[DFT-PBEsol] polar Pca2₁ ZrO₂ containing Tm on 6.25% of cation sites together with compensating O-site vacancies on 1.56% of O sites, stress-free, one quasi-random Zr30Tm2O63 cell, single domain, axis 1 the long one and 3 along the polarization as counted from fluorite (remark: not checked against measurements): elastic constant C44 = 76 GPa, elastic constant C55 = 73 GPa, elastic constant C66 = 107 GPa
[DFT (r2SCAN)] polar Pca2₁ Hf₀.₅Zr₀.₅O₂ with cation-site fractions of 6.25% Ba and 6.25% W, stress-free, one quasi-random Hf14Zr14Ba2W2O64 cell, single domain, axis 1 the long one and 3 along the polarization as counted from fluorite (remark: not checked against measurements): elastic constant C44 = 70 GPa, elastic constant C55 = 48 GPa, elastic constant C66 = 78 GPa
[r2SCAN+rVV10] polar orthorhombic (Pca21) HfO2 with Al on 12.5% of the cation sites and W on 6.25% of the cation sites, stress-free, one quasi-random Hf26Al4W2O64 cell, single domain, axis 1 the long one and 3 along the polarization as counted from fluorite (remark: not checked against measurements): elastic constant C44 = 79 GPa, elastic constant C55 = 49 GPa, elastic constant C66 = 97 GPa
[DFT (LDA)] polar Pca2₁ Hf₀.₂₅Zr₀.₇₅O₂ containing Ga on 12.5% of cation sites together with compensating O-site vacancies on 3.12% of O sites, stress-free, one quasi-random Zr21Hf7Ga4O62 cell, single domain, axis 1 the long one and 3 along the polarization as counted from fluorite (remark: not checked against measurements; the polar phase is strongly distorted): elastic constant C44 = 59 GPa, elastic constant C55 = 53 GPa, elastic constant C66 = 65 GPa
[r2SCAN+rVV10] polar Pca2₁ Hf₀.₅Zr₀.₅O₂ with cation-site fractions of 9.38% Al and 9.38% V, stress-free, one quasi-random Hf13Zr13Al3V3O64 cell, single domain, axis 1 the long one and 3 along the polarization as counted from fluorite (remark: not checked against measurements): elastic constant C44 = 71 GPa, elastic constant C55 = 38 GPa, elastic constant C66 = 80 GPa
[r2SCAN+rVV10] polar orthorhombic (Pca21) Hf0.5Zr0.5O2 with Mg on 3.12% of the cation sites, compensating vacancies on 1.56% of the O sites and uncompensated vacancies on 1.56% of the O sites, stress-free, one quasi-random Zr16Hf15MgO62 cell, single domain, axis 1 the long one and 3 along the polarization as counted from fluorite (remark: not checked against measurements): elastic constant C44 = 81 GPa, elastic constant C55 = 82 GPa, elastic constant C66 = 121 GPa